First-principles data

Compound, Functional, Remark, 0 K thermochemical threshold energy [eV]
gas-phase ion-pair formation e⁻ + Ru(allyl)I(CO)2 → Ru(allyl)(CO)2⁺ + I⁻ + e⁻, PBE0-D3(BJ)//ωB97X-D3(BJ), not checked against measurements, 6.51
dissociative electron attachment to gas-phase MoBr2(CO) yielding MoBr(CO)⁻ + Br, CCSD(T)//ωB97X-D3(BJ), not checked against measurements, 1.36
gas-phase dissociative electron attachment e⁻ + SiH(vinyl) → Si(vinyl)⁻ + H, B2GP-PLYP-D3(BJ)//ωB97X-D3(BJ), not checked against measurements, 2.13
the gas-phase dissociative electron attachment e⁻ + CoH(CO)4 → Co(CO)4⁻ + H, r2SCAN-D4//ωB97X-D3(BJ), not checked against measurements; the double hybrid and the other functionals disagree, -0.37